Calculated properties

| Crystal | Symmetry | experiment | Functional | Result |
|---|---|---|---|---|
| PtTa | No. 129 | - | DFT-r2SCAN | density 18.69 g/cm³; energy above competing phases 9 meV/atom; cohesive energy 7.50 eV/atom; states at Fermi level 0.42 per eV per atom |
| AuGd15Ca8O32 | No. 166 | - | DFT-HSE06 | density 6.15 g/cm³; energy above competing phases 100 meV/atom |
| bismuth iron oxide (BiFeO3) | No. 148 | BiFeO3 (rhombohedral R3c): density = 8.33 g/cm³ (powder, X-ray density, XRD Rietveld) | r2SCAN+U+rVV10 | density 7.10 g/cm³; energy above competing phases 96 meV/atom |
| Ga2SiO5 | Pnnm | - | DFT-r2SCAN | density 4.42 g/cm³; energy above competing phases 19 meV/atom; cohesive energy 5.49 eV/atom |
| AuNa3O3 | No. 136 | density = 5.2 g/cm³ | DFT-r2SCAN | density 5.28 g/cm³; energy above competing phases -42 meV/atom; cohesive energy 3.37 eV/atom |
| tantalum(II) oxide (TaO) | No. 189 | - | DFT-r2SCAN | density 14.05 g/cm³; energy above competing phases 601 meV/atom; cohesive energy 6.98 eV/atom; states at Fermi level 0.64 per eV per atom |
| YIr3 | P63/mmc | - | DFT-r2SCAN | density 15.78 g/cm³; energy above competing phases 1 meV/atom; cohesive energy 7.01 eV/atom; states at Fermi level 0.77 per eV per atom |
| Y17Zr2N21 | P4mm | - | DFT-r2SCAN | density 5.63 g/cm³; energy above competing phases 51 meV/atom; cohesive energy 6.38 eV/atom; states at Fermi level 0.14 per eV per atom |
| CuAl2O4H | No. 8 | - | r2SCAN+D4 | density 4.23 g/cm³; energy above competing phases 107 meV/atom |
| Sc3CH3F8 | No. 8 | - | DFT-r2SCAN | density 2.39 g/cm³; energy above competing phases 47 meV/atom; cohesive energy 5.33 eV/atom |
| W2Ti21O48 | No. 25 | - | r2SCAN+U | density 4.71 g/cm³; energy above competing phases 34 meV/atom |
| Bi6Sr13O4 | No. 99 | - | DFT-r2SCAN | density 5.75 g/cm³; energy above competing phases 27 meV/atom; cohesive energy 3.90 eV/atom |
| chromium(III) tantalate (CrTaO4) | No. 113 | - | DFT-r2SCAN | density 7.57 g/cm³; energy above competing phases 11 meV/atom; cohesive energy 6.63 eV/atom |
| ZnMgS2 | No. 122 | - | r2SCAN+rVV10 | density 3.06 g/cm³; energy above competing phases 42 meV/atom; cohesive energy 3.71 eV/atom |
| KS4 | C2 | - | r2SCAN+rVV10 | density 2.02 g/cm³; energy above competing phases 27 meV/atom; cohesive energy 3.12 eV/atom |
| Hf9Ga2C6 | P-31m | - | DFT-r2SCAN | density 11.52 g/cm³; energy above competing phases 92 meV/atom; cohesive energy 7.25 eV/atom; states at Fermi level 0.28 per eV per atom |
| Ga3Ag7Mg2 | No. 164 | - | DFT-r2SCAN | density 8.25 g/cm³; energy above competing phases 22 meV/atom; cohesive energy 2.74 eV/atom; states at Fermi level 0.23 per eV per atom |
| aluminum monophosphide (AlP) | No. 148 | AlP (F-43m): cohesive energy = 198 kcal/mol, or 4.293 eV per atom; AlP (cubic, F-43m): density = 2.4 g/cm³ (300 K) | DFT-r2SCAN | density 2.07 g/cm³; cohesive energy 4.07 eV/atom |
| NbNaO2 | No. 166 | - | DFT-PBEsol | density 5.67 g/cm³; energy above competing phases 200 meV/atom; states at Fermi level 0.33 per eV per atom |
| Hf6In3N4 | No. 187 | - | DFT-r2SCAN | density 11.89 g/cm³; energy above competing phases 42 meV/atom; cohesive energy 6.22 eV/atom; states at Fermi level 0.41 per eV per atom |
| Al2MoTi | No. 139 | - | DFT-r2SCAN | density 5.33 g/cm³; cohesive energy 4.74 eV/atom; states at Fermi level 0.502 per eV per atom |
| V2AlO4 | No. 160 | - | DFT-r2SCAN | density 4.55 g/cm³; energy above competing phases 67 meV/atom; cohesive energy 6.24 eV/atom |
| Ru8Y7Ca8Sr8AsO48 | No. 1 | - | DFT-r2SCAN | density 5.18 g/cm³; cohesive energy 5.75 eV/atom |
| ZnPt2Sc | No. 225 | - | DFT-r2SCAN | density 13.11 g/cm³; cohesive energy 5.20 eV/atom; states at Fermi level 0.455 per eV per atom |